Calculated properties

We ran MVS on monoclinic K2 Li2 O4 Th1 in C2/m (under biaxial strain of -1.5% in the (001) plane) and found that its calculated energy band gap is 4.31 eV.

We ran DFT (PBEsol) on monoclinic Li2 Na2 O4 Ti1 in C2/m and found that its B0 is 79 GPa.